First-principles data

* (101) face of alpha-cristobalite SiO2 carrying 4.9 hydroxyls per square nanometre as single silanols, surface O atom (bonded to Si, and to Si of the adsorbate; 0.3 Å below the adsorbate-free surface's top heavy atom) beside the adsorbed product of the step O-Si(nPr)(OMe)2* + H → O-Si(OMe)2* + C3H8 (earlier: Si(nPr)(OMe)3 binds at O-H and loses OMe as MeOH), adsorption density 0.61 nm⁻²: r²SCAN on r²SCAN+rVV10 geometries (remark: the product may have lower forms) initial-state Bader charge of O (no core hole) -1.63 e, q_Bader(O) with the core hole (hole charge included) -0.93 e